{"formula": "WMoSe3Te", "sg": "C2/m", "xc": "r2SCAN+D3(BJ)", "mean electron mass [m_e]": 0.56}
{"formula": "4H-silicon carbide", "xc": "PET-OMat-S (machine-learned potential)", "energy of formation [eV/atom]": -0.3, "observed": "formation enthalpy -66.6 kJ/mol (4H)"}
{"formula": "monoclinic InSc5N6", "sg": "C2/m", "xc": "PBE", "bulk modulus [GPa]": 192}
{"formula": "Sn3C2Ge", "sg": "P3m1", "case": "N substituting for C (site 2 of 2), 25% N", "xc": "PBEsol", "lattice constant a [Å]": 3.794, "lattice constant c [Å]": 9.517, "mean distance from the doped site to its 4 nearest neighbours [Å]": 2.233, "change in volume per atom [%]": 1.337}
{"formula": "Hf2Ta3", "sg": "C2/m", "case": "(110) surface, 8.8 Å film", "xc": "MS2", "remark": "doubtful: it includes the strain energy of another functional's geometry", "surface energy [J/m2]": 2.6}
{"formula": "orthorhombic VTa2C3(001)", "sg": "Immm", "case": "18.6 Å thick film", "xc": "vdW-DF2", "work function [eV]": 4.0}
{"formula": "monoclinic In2Al4P3As3", "sg": "Cm", "xc": "B3LYP", "calculated band gap [eV]": 2.5}
{"formula": "ordered Bi2S1.5Te1.5", "case": "As incorporated on the S sublattice (3-fold site) in a sheet, sublattice concentration 1/6", "xc": "HSEsol", "remark": "doubtful", "work function [eV]": 6.0}
{"formula": "TiSn3S4Te2Se2", "sg": "Cm", "xc": "PBEsol", "mean distance from Se to its 4 nearest neighbours [Å]": 2.850}
{"formula": "monoclinic Mo3W2S3Se7", "sg": "Cm", "case": "neutral W vacancy (next to 3 S and 3 Se), supercell size: 30 atoms", "xc": "r2SCAN+D3(BJ)", "mean outward shift of the defect site's first shell of neighbours [Å]": 0.055, "largest shift of a host atom [Å]": 0.484}
{"formula": "monoclinic NbVO4(010)", "sg": "P21/c", "case": "4.7 Å thick film", "xc": "PBE", "remark": "doubtful: it includes the strain energy of another functional's geometry", "surface energy [J/m2]": 0.9}
{"formula": "Sn3Se2S4", "case": "Zr incorporated on the Sn sublattice (site 1 of 2) in a sheet, sublattice concentration 1/12", "xc": "PBE", "calculated widest gap near the Fermi level [eV]": 1.003, "calculated gap between filled and empty levels [eV]": 1.003}